Simulation summary

## Rb3ScV2O8 [P-3m1]
r²SCAN results
volumetric mass density: 3.83 g cm⁻³
signed distance to the hull of all other phases (positive above): -26 meV atom⁻¹
E_coh: 5.51 eV atom⁻¹

## InSbTe3 [R3m]
r2SCAN+rVV10 results
volumetric mass density: 5.86 g cm⁻³
signed distance to the hull of all other phases (positive above): 39 meV atom⁻¹
E_coh: 2.83 eV atom⁻¹

## Ir7Zn5B3 [Pmma]
r²SCAN results
volumetric mass density: 15.17 g cm⁻³
signed distance to the hull of all other phases (positive above): -3 meV atom⁻¹
E_coh: 5.37 eV atom⁻¹
N(EF): 0.26 per eV per atom

## Gd2MgPtO6 [P21/c]
r²SCAN results
volumetric mass density: 8.89 g cm⁻³
signed distance to the hull of all other phases (positive above): -1 meV atom⁻¹
E_coh: 5.97 eV atom⁻¹

## AgMg2InSe4 [Pmn21]
r2SCAN+rVV10 results
volumetric mass density: 4.54 g cm⁻³
signed distance to the hull of all other phases (positive above): 18 meV atom⁻¹
E_coh: 3.50 eV atom⁻¹

## CuNpSe2 [P21/c]
r²SCAN results
volumetric mass density: 8.55 g cm⁻³
signed distance to the hull of all other phases (positive above): -5 meV atom⁻¹
E_coh: 4.62 eV atom⁻¹

## NdAlO3 [R-3c]
r²SCAN results
volumetric mass density: 6.86 g cm⁻³
signed distance to the hull of all other phases (positive above): -74 meV atom⁻¹
measured: density = 7030 kg/m³

## CdAlSbTe [R3m]
r²SCAN results
volumetric mass density: 5.04 g cm⁻³
signed distance to the hull of all other phases (positive above): 18 meV atom⁻¹
E_coh: 2.77 eV atom⁻¹

## Ag2HgSiTe4 [I-4]
r2SCAN+rVV10 results
volumetric mass density: 6.39 g cm⁻³
signed distance to the hull of all other phases (positive above): 10 meV atom⁻¹
E_coh: 2.84 eV atom⁻¹

## betaII-Li2FeSiO4
r2SCAN+U results
volumetric mass density: 3.27 g cm⁻³
signed distance to the hull of all other phases (positive above): -24 meV atom⁻¹

## CaZr2Rh3 [P4/mmm]
r²SCAN results
volumetric mass density: 7.84 g cm⁻³
signed distance to the hull of all other phases (positive above): 1 meV atom⁻¹
E_coh: 5.74 eV atom⁻¹
N(EF): 0.52 per eV per atom

## HgInPSe [R3m]
r²SCAN results
volumetric mass density: 6.45 g cm⁻³
signed distance to the hull of all other phases (positive above): 23 meV atom⁻¹
E_coh: 2.53 eV atom⁻¹

## Ti6Sn2N [P-3m1]
r²SCAN results
volumetric mass density: 6.15 g cm⁻³
signed distance to the hull of all other phases (positive above): -16 meV atom⁻¹
E_coh: 5.15 eV atom⁻¹
N(EF): 0.66 per eV per atom

## hexagonal La2O2S [P-3m1]
r²SCAN results
volumetric mass density: 5.72 g cm⁻³
signed distance to the hull of all other phases (positive above): -120 meV atom⁻¹
E_coh: 6.76 eV atom⁻¹
measured: density = 5.87 g/cm³ (293 K)

## NbCrGe [P-62m]
GGA-PBEsol results
volumetric mass density: 8.40 g cm⁻³
signed distance to the hull of all other phases (positive above): 50 meV atom⁻¹
N(EF): 0.56 per eV per atom

## YBi12O20 [I23]
r²SCAN results
volumetric mass density: 9.09 g cm⁻³
signed distance to the hull of all other phases (positive above): 60 meV atom⁻¹
E_coh: 4.09 eV atom⁻¹
N(EF): 0.37 per eV per atom

## Ru5Rh3 [Pmm2]
r2SCAN+rVV10 results
volumetric mass density: 12.56 g cm⁻³
signed distance to the hull of all other phases (positive above): 2 meV atom⁻¹
E_coh: 6.36 eV atom⁻¹
N(EF): 0.91 per eV per atom

## Mg2In2S5 [P-3m1]
r²SCAN results
volumetric mass density: 3.55 g cm⁻³
signed distance to the hull of all other phases (positive above): 33 meV atom⁻¹
E_coh: 3.71 eV atom⁻¹

## ScSn3 [Pm-3m]
r²SCAN results
volumetric mass density: 6.85 g cm⁻³
signed distance to the hull of all other phases (positive above): 147 meV atom⁻¹
E_coh: 3.66 eV atom⁻¹
N(EF): 0.62 per eV per atom

## TaGe [P213]
r²SCAN results
volumetric mass density: 12.63 g cm⁻³
signed distance to the hull of all other phases (positive above): 18 meV atom⁻¹
E_coh: 6.23 eV atom⁻¹
N(EF): 0.31 per eV per atom

## ScTi4N5 [I4/m]
r²SCAN results
volumetric mass density: 5.19 g cm⁻³
signed distance to the hull of all other phases (positive above): 16 meV atom⁻¹
E_coh: 6.65 eV atom⁻¹
N(EF): 0.40 per eV per atom

## LiSn3Se4 [I4/mmm]
r2SCAN+rVV10 results
volumetric mass density: 5.75 g cm⁻³
signed distance to the hull of all other phases (positive above): 29 meV atom⁻¹
E_coh: 3.48 eV atom⁻¹
N(EF): 0.33 per eV per atom

## pyrite-type RuTe2
r²SCAN results
volumetric mass density: 8.87 g cm⁻³
signed distance to the hull of all other phases (positive above): 12 meV atom⁻¹
E_coh: 4.00 eV atom⁻¹
measured: density = 9.066 g/cm³ (pyrite)

## InTe3 [Cmcm]
r2SCAN+rVV10 results
volumetric mass density: 6.73 g cm⁻³
signed distance to the hull of all other phases (positive above): 79 meV atom⁻¹
E_coh: 2.73 eV atom⁻¹
N(EF): 0.35 per eV per atom

## CrTiVSe4 [Cm]
r²SCAN results
volumetric mass density: 5.56 g cm⁻³
signed distance to the hull of all other phases (positive above): 26 meV atom⁻¹
E_coh: 4.36 eV atom⁻¹

## CuBTeS [Cc]
r²SCAN results
volumetric mass density: 5.53 g cm⁻³
signed distance to the hull of all other phases (positive above): 181 meV atom⁻¹
E_coh: 3.93 eV atom⁻¹

## Sb2Cl7F3 [C2]
r2SCAN+D4 results
volumetric mass density: 2.87 g cm⁻³
signed distance to the hull of all other phases (positive above): 5 meV atom⁻¹

## TeSe [P1]
rev-vdW-DF2 results
volumetric mass density: 5.92 g cm⁻³
signed distance to the hull of all other phases (positive above): 5 meV atom⁻¹

## Sc5Au3 [P63/mcm]
r2SCAN+rVV10 results
volumetric mass density: 8.29 g cm⁻³
signed distance to the hull of all other phases (positive above): 59 meV atom⁻¹
E_coh: 4.74 eV atom⁻¹
N(EF): 1.27 per eV per atom

## BaZr(AsO4)2 [C2/m]
r2SCAN+rVV10 results
volumetric mass density: 4.49 g cm⁻³
signed distance to the hull of all other phases (positive above): 4 meV atom⁻¹
E_coh: 5.52 eV atom⁻¹

## Y(OH)S [Pnma]
r²SCAN results
volumetric mass density: 4.13 g cm⁻³
signed distance to the hull of all other phases (positive above): 45 meV atom⁻¹
E_coh: 5.29 eV atom⁻¹

## LaSnO [P4/nmm]
r²SCAN results
volumetric mass density: 6.42 g cm⁻³
signed distance to the hull of all other phases (positive above): -61 meV atom⁻¹
N(EF): 0.21 per eV per atom